Calculated properties

formula	space group	system	experiment	functional	remark	total magnetic moment per atom [μB/atom]
(110)-oriented CoCuAl surface	I4mm	thickness t = 6.0 Å	-	DFT-r2SCAN	-	0.43
(11-20)-oriented CuCrSe2 surface	R3m	thickness t = 3.6 Å	-	DFT-PBE	-	0.75
(100)-oriented CoPd surface	Pmmn	thickness t = 5.3 Å	-	optB88-vdW	-	1.10
FeCo3	Pm-3m	-	-	DFT-r2SCAN	-	2.03
(100)-oriented NaMnP surface	P4/nmm	thickness t = 7.5 Å	-	DFT-PBE	-	0.70
MnZnS2	P3m1	-	-	DFT (LDA)	not the ground state	1.25
FeCl3	-	atomically thin sheet	-	HSE03	not the ground state	1.25
Co2PtPd	Pmmm	(110) surface, 6.5 Å film	-	DFT-PBE	-	1.19
Ti2ZrRuO8	Immm	-	-	DFT-PBE	-	0.17
(100)-oriented Ni2Cu surface	I4/mmm	thickness t = 6.2 Å	-	DFT-PBE	-	0.37
Ag2Cr3Se6Te	P-62m	-	-	DFT-PBEsol	-	0.15
Mg2ZnCuO4	Pm	-	-	DFT-r2SCAN	-	0.12
(100)-oriented CaCo2P2 surface	I4/mmm	thickness t = 7.7 Å	-	DFT-PBE	-	0.00
Ti2V2Mn2FeCo	P4mm	-	-	DFT-r2SCAN	-	0.12
Ba4Ru2TaNbO12	I4/mmm	-	-	DFT-PBEsol	-	0.10
(110)-oriented RuCoAl2 surface	Fm-3m	thickness t = 4.1 Å	-	DFT-PBEsol	-	0.32
Hf3ZrMn8	P3m1	-	-	DFT-PBEsol	-	0.26
Fe2CoO3	-	film, in (001) orientation,, with a thickness of about 13 Å	-	DFT-PBEsol	-	1.83
rhombohedral CrCl3	R-3	sheet, 2 layers	-	LAK	-	0.75
Heusler Co2FeSi	-	-	saturation moment per atom 1.5 μB (L2_1, 5 K, bulk, prepared at 1000 C)	DFT (LDA)	-	1.27
(001)-oriented B20 MnGe surface	-	thickness t = 9.5 Å	-	DFT-PBE	-	1.15
AuH4CoO4	P-1	-	-	DFT-HSE06	-	0.26
Mn4Co2CuAuAl8	Fmmm	-	-	DFT-PBE	-	0.54
(010)-oriented Fe3Co surface	Immm	thickness t = 7.9 Å	-	DFT-PBEsol	-	2.38